harmonic transition-state theory on r2SCAN+rVV10//rev-vdW-DF2 run on reaction Mo(CH2CHCH2)Cp(CO)2* + H* → Mo(CH2CHCH2)(CO)2* + CpH* on Mo(110) (remark: the same calculation in rev-vdW-DF2 missed its lab check on barriers; only an estimate, as no saddle converged) finished: log10 of the forward rate coefficient in s⁻¹ per surface site at 200 °C, for unit coverages of the reactants = -19.1, log10 of the forward rate coefficient in s⁻¹ per surface site at 300 °C, for unit coverages of the reactants = -13.3, log10 of the forward rate coefficient in s⁻¹ per surface site at 400 °C, for unit coverages of the reactants = -9.2, base-10 logarithm of the per-site reverse rate constant in s⁻¹ at 300 °C and unit coverages = -12.3
harmonic transition-state theory on RPBE//rev-vdW-DF2 run on AlCl2F(ads) → AlClF(ads) + Cl(ads) on CoAl(110) with mixed Al/Co termination finished: log10 of the forward rate constant in s⁻¹ at 200 °C = 11.7, log10 of the forward rate constant in s⁻¹ at 300 °C = 11.9, log10 of the forward rate constant in s⁻¹ at 400 °C = 12.0, base-10 logarithm of the per-site reverse rate constant in s⁻¹ at 300 °C and unit coverages = 10.1, reactive sticking coefficient at 300 °C (log10) = 0.0
harmonic transition-state theory on RPBE//rev-vdW-DF2 run on the reaction CHNH* → CH* + NH* on Mo/N-terminated β-Mo2N(001) finished: log10 of the forward rate constant in s⁻¹ at 200 °C = -2.3, log10 of the forward rate constant in s⁻¹ at 300 °C = 0.5, log10 of the forward rate constant in s⁻¹ at 400 °C = 2.4, base-10 logarithm of the per-site reverse rate constant in s⁻¹ at 300 °C and unit coverages = -7.6
harmonic transition-state theory on r2SCAN+rVV10//rev-vdW-DF2 run on the reaction AlF* → Al* + F* on Rh(111) (remark: the same calculation in rev-vdW-DF2 missed its lab check on barriers; the slab's lower magnetic state isn't used) finished: log10 of the forward rate constant in s⁻¹ at 200 °C = -11.5, log10 of the forward rate constant in s⁻¹ at 300 °C = -7.3, log10 of the forward rate constant in s⁻¹ at 400 °C = -4.3, base-10 logarithm of the per-site reverse rate constant in s⁻¹ at 300 °C and unit coverages = 11.1, reactive sticking coefficient at 300 °C (log10) = 0.0
harmonic transition-state theory on rev-vdW-DF2 run on reaction Ta((CH3)3CNH)N* → Ta((CH3)3CN)N* + H* on N-terminated ε-TaN(10-11) (remark: this method missed its lab check on barriers; the barrier may be too low, as DFT didn't follow the whole path) finished: log10 of the forward rate constant in s⁻¹ at 200 °C = 5.1, log10 of the forward rate constant in s⁻¹ at 300 °C = 6.6, log10 of the forward rate constant in s⁻¹ at 400 °C = 7.8, base-10 logarithm of the per-site reverse rate constant in s⁻¹ at 300 °C and unit coverages = -1.4
harmonic transition-state theory on optB88-vdW//rev-vdW-DF2 run on dissociation of adsorbed H2O into adsorbed OH and H on Ru(0001) (remark: the same calculation in rev-vdW-DF2 missed its lab check on barriers) finished: log10 of the forward rate constant in s⁻¹ at 200 °C = 5.3, log10 of the forward rate constant in s⁻¹ at 300 °C = 6.5, log10 of the forward rate constant in s⁻¹ at 400 °C = 7.3, base-10 logarithm of the per-site reverse rate constant in s⁻¹ at 300 °C and unit coverages = 2.4, reactive sticking coefficient at 300 °C (log10) = -3.5
harmonic transition-state theory on optB88-vdW//rev-vdW-DF2 run on cyclo[CH(SiI)CHCHCHCH]* to cyclo[CH(Si)CHCHCHCH]* + I* over Si-terminated C54-TiSi2(111) (remark: the same calculation in rev-vdW-DF2 missed its lab check on barriers; no saddle, as the path falls straight to the products) finished: log10 of the forward rate constant in s⁻¹ at 200 °C = 7.3, log10 of the forward rate constant in s⁻¹ at 300 °C = 7.8, log10 of the forward rate constant in s⁻¹ at 400 °C = 8.2, base-10 logarithm of the per-site reverse rate constant in s⁻¹ at 300 °C and unit coverages = 8.6
harmonic transition-state theory on optB88-vdW//rev-vdW-DF2 run on Al(C2H5)Br* dissociation to AlBr* + C2H5* on Al3Ta(110)-Al (remark: the same calculation in rev-vdW-DF2 missed its lab check on barriers; the saddle has no imaginary mode on a rigid slab) finished: log10 of the forward rate constant in s⁻¹ at 200 °C = 3.5, log10 of the forward rate constant in s⁻¹ at 300 °C = 5.0, log10 of the forward rate constant in s⁻¹ at 400 °C = 6.1
harmonic transition-state theory on RPBE//rev-vdW-DF2 run on reaction Ti(CH3)2Cl2* + H* → Ti(CH3)Cl2* + CH4* on Al-terminated Al3Ti(110) finished: log10 of the forward rate coefficient in s⁻¹ per surface site at 200 °C, for unit coverages of the reactants = 5.2, log10 of the forward rate coefficient in s⁻¹ per surface site at 300 °C, for unit coverages of the reactants = 6.7, log10 of the forward rate coefficient in s⁻¹ per surface site at 400 °C, for unit coverages of the reactants = 7.7, base-10 logarithm of the per-site reverse rate constant in s⁻¹ at 300 °C and unit coverages = -1.8
harmonic transition-state theory on RPBE//rev-vdW-DF2 run on reaction TiI* → Ti* + I* on Si-terminated TiSi(210) (axes b < c < a) finished: log10 of the forward rate constant in s⁻¹ at 200 °C = 0.7, log10 of the forward rate constant in s⁻¹ at 300 °C = 2.9, log10 of the forward rate constant in s⁻¹ at 400 °C = 4.4, base-10 logarithm of the per-site reverse rate constant in s⁻¹ at 300 °C and unit coverages = 13.1
harmonic transition-state theory on RPBE//rev-vdW-DF2 run on transformation of surface-bound Ti(NH)I2 into surface-bound Ti(HI)NI on the nitrogen/titanium-terminated (100) face of TiN finished: log10 of the forward rate constant in s⁻¹ at 200 °C = -15.8, log10 of the forward rate constant in s⁻¹ at 300 °C = -10.7, log10 of the forward rate constant in s⁻¹ at 400 °C = -7.1, log10(k_−1/s⁻¹), reverse step, T = 300 °C = 9.5
harmonic transition-state theory on rev-vdW-DF2 run on Rh(CH2CHCH2)2_ad → Rh(CH2CHCH2)(CH2CCH2)_ad + H_ad on RhSi(011) (MnP-type, Si-terminated, axes b < a < c) (remark: this method missed its lab check on barriers; the barrier may be too low, as DFT didn't follow the whole path) finished: log10 of the forward rate constant in s⁻¹ at 200 °C = 3.1, log10 of the forward rate constant in s⁻¹ at 300 °C = 4.9, log10 of the forward rate constant in s⁻¹ at 400 °C = 6.2, base-10 logarithm of the per-site reverse rate constant in s⁻¹ at 300 °C and unit coverages = 3.0